First-principles data

| formula | symmetry | method | plasma frequency [eV] | r.m.s. Fermi speed [×10⁵ m/s] | interconnect figure of merit ρλ [×10⁻¹⁶ Ω m²] | minimum plasma energy ħω_p [eV] | largest intraband plasma frequency [eV] | figure of merit ρλ along the optimal transport axis [×10⁻¹⁶ Ω m²] |
|---|---|---|---|---|---|---|---|---|
| Mg5Au4 | P63/mcm | r2SCAN | 5.83 | 9.58 | 14.5 | 5.58 | 6.31 | 11.9 |
| Al4LaPt2Si | P4/nmm | r2SCAN | 4.63 | 6.51 | 15.6 | 3.25 | 5.18 | 12.6 |
| ordered Ta1.5Nb1.5Pd | C2/m | r2SCAN | 4.24 | 3.68 | 11.4 | 3.96 | 4.46 | 10.2 |
| C2CuInTi4 | P-6m2 | r2SCAN | 3.29 | 3.58 | 18.1 | 1.46 | 3.90 | 13.3 |
| AgIn2Pt2 | P4/mbm | r2SCAN | 6.11 | 9.61 | 13.1 | 5.53 | 7.14 | 9.10 |
| As3Ge11Si18 | P1 | r2SCAN | 1.59 | 3.02 | 65.5 | 1.30 | 1.91 | 51.7 |
| AuSnU | P6_3/mmc | r2SCAN | 1.74 | 2.96 | 51.2 | 1.60 | 1.81 | 49.4 |
| AuLaN | P4/nmm | r2SCAN | 3.96 | 6.35 | 22.3 | 3.87 | 4.14 | 17.1 |
| Mn2Zn5 | C2/c | r2SCAN | 3.08 | 3.65 | 20.6 | 2.82 | 3.43 | 17.7 |
| VFeAu | I4mm | r2SCAN | 4.03 | 4.27 | 14.7 | 2.76 | 4.53 | 12.5 |
| Al9BaCa2 | R-3m | r2SCAN | 3.95 | 5.20 | 17.9 | 3.86 | 4.12 | 16.5 |
| HfPt9Ti2 | P4/mmm | r2SCAN | 1.99 | 3.98 | 60.2 | 1.69 | 2.13 | 58.3 |